At the SG4 level, Mg10Ag12CdPb (No. 12) (remark: doubtful: it includes the strain energy of another functional's geometry) shows an energy of mixing from Mg5Ag6Pb and Mg5Ag6Cd in the Immm structure of 0.681 meV/atom.